* Cd₂VAsO₇ in C2/m, +5.4% shear strain between [100] and [010]: PET-OMat-S (machine-learned potential) energy relative to the unstrained structure 4.623 meV atom⁻¹, shearing stress (τ) 1.884 GPa
* CdI₂ (cadmium iodide), 2D form, +1.6% biaxial strain in its plane: PET-MAD-S 1.6+D3(BJ) (machine-learned potential) energy relative to the unstrained structure 2.829 meV atom⁻¹, mean in-plane stress (σ_xx + σ_yy)/2 (negative in compression) 0.526 N/m
* MnTe (manganese telluride) in P6₃/mmc, -0.5% biaxial strain in the (0001) plane: CHGNet 0.3.0 (machine-learned potential) energy relative to the unstrained structure 0.274 meV atom⁻¹, ⟨σ_∥⟩ (tension positive) -0.382 GPa
* Pd₃P₂S₈ in P3̄m1, -1.5% biaxial strain in the (0001) plane: PET-OMat-S+D3(BJ) (machine-learned potential) energy relative to the unstrained structure 0.977 meV atom⁻¹, ⟨σ_∥⟩ (tension positive) -0.508 GPa
* HfSe₂ (hafnium selenide), 2D form, +0.5% biaxial strain in its plane: DFT (PBEsol) energy relative to the unstrained structure 0.646 meV atom⁻¹, mean in-plane stress (σ_xx + σ_yy)/2 (negative in compression) 0.542 N/m
* InGa₃Se₂S₂ in P3m1, -1.5% uniaxial strain along [1-100]: r2SCAN+D4 energy relative to the unstrained structure 1.585 meV atom⁻¹, σ_uniaxial (tensile > 0) -1.389 GPa
* InGaAl₂O₆ (indium gallium aluminum oxide) in Cm, -3% biaxial strain in the (010) plane, other dimensions held: r2SCAN meta-GGA energy relative to the unstrained structure 26.49 meV atom⁻¹, ⟨σ_∥⟩ (tension positive) -13.76 GPa
* Ti₂Pt₂SiGe in P4̄m2, -3.6% uniaxial strain along [100]: AM05 energy relative to the unstrained structure 12.81 meV atom⁻¹, σ_uniaxial (tensile > 0) -6.417 GPa
* beta-Si₃N₄, -0.8% biaxial strain in the (0001) plane: GFN1-xTB (tight binding) energy relative to the unstrained structure 1.859 meV atom⁻¹, ⟨σ_∥⟩ (tension positive) -3.316 GPa
* TiPtSiGe in Pmc2₁, +4.5% biaxial strain in the (001) plane: PET-OMAD-S (machine-learned potential) (remark: doubtful: it relaxed to a cell whose proportions differ from the given one's by over 8%) energy relative to the unstrained structure 29.91 meV atom⁻¹, ⟨σ_∥⟩ (tension positive) 6.297 GPa
* cubic perovskite CsCdF₃ in Pm3̄m, +2% uniaxial strain along [110], other dimensions held: DFT (PBE) energy relative to the unstrained structure 1.926 meV atom⁻¹, σ_uniaxial (tensile > 0) 1.599 GPa
* rhombohedral KNbO3 in R3m, -2% uniaxial strain along [0001]: DFT-LDA energy relative to the unstrained structure 3.508 meV atom⁻¹, σ_uniaxial (tensile > 0) -4.570 GPa
* wurtzite InAs in P6₃mc, -2.4% biaxial strain in the (11-20) plane: GFN1-xTB (tight binding) energy relative to the unstrained structure 6.300 meV atom⁻¹, ⟨σ_∥⟩ (tension positive) -1.139 GPa
* InAlP₂ (indium aluminum phosphide) in P3m1, -2% biaxial strain in the (11-20) plane: GFN1-xTB (tight binding) energy relative to the unstrained structure 7.159 meV atom⁻¹, ⟨σ_∥⟩ (tension positive) -2.409 GPa
* Hg₃Zn₅S₈ (mercury zinc sulfide) in P3m1, +1% biaxial strain in the (0001) plane: MACE-MPA-0 (machine-learned potential) energy relative to the unstrained structure 1.536 meV atom⁻¹, ⟨σ_∥⟩ (tension positive) 1.071 GPa
* Ga3AlN4 in P-43m, +1% uniaxial strain along [111]: DFT (PBEsol) energy relative to the unstrained structure 1.243 meV atom⁻¹, σ_uniaxial (tensile > 0) 3.699 GPa
* GaB5P6 in Cm, -0.75% biaxial strain in the (001) plane: MACE-MPA-0 (machine-learned potential) energy relative to the unstrained structure 1.355 meV atom⁻¹, ⟨σ_∥⟩ (tension positive) -2.297 GPa
* HfSnGe2O8 in Cmm2, +2.25% biaxial strain in the (001) plane, other dimensions held: MACE-MPA-0+D3(BJ) (machine-learned potential) energy relative to the unstrained structure 12.88 meV atom⁻¹, ⟨σ_∥⟩ (tension positive) 7.828 GPa
* Cu₂SSe in P3m1, -3% biaxial strain in the (100) plane, other dimensions held: SevenNet-l3i5 (machine-learned potential) energy relative to the unstrained structure 16.14 meV atom⁻¹, ⟨σ_∥⟩ (tension positive) -4.960 GPa
* CdTeMoO₆ in P4̄2₁m, +2.4% biaxial strain in the (001) plane, other dimensions held: PET-OMat-S+D3(BJ) (machine-learned potential) energy relative to the unstrained structure 9.088 meV atom⁻¹, ⟨σ_∥⟩ (tension positive) 4.029 GPa
* C in Fd3̄m, +3% biaxial strain in the (110) plane, other dimensions held: AIREBO (force field) energy relative to the unstrained structure 39.03 meV atom⁻¹, ⟨σ_∥⟩ (tension positive) 34.14 GPa
* Ba₃Ti₂SnO₉ (barium titanium tin oxide) in Cmmm, -2% biaxial strain in the (001) plane: MACE-MPA-0 (machine-learned potential) energy relative to the unstrained structure 10.72 meV atom⁻¹, ⟨σ_∥⟩ (tension positive) -6.639 GPa
* GaTe (gallium telluride), 2D form, +2% uniaxial strain in its plane, at right angles to a shortest lattice vector: PBEsol+D3 (remark: doubtful: it includes the strain energy of another functional's geometry) energy relative to the unstrained structure 3.249 meV atom⁻¹
* SiC in I-4m2, +2% biaxial strain in the (001) plane: PBE+D3(BJ)-ATM (remark: doubtful) energy relative to the unstrained structure 5.514 meV atom⁻¹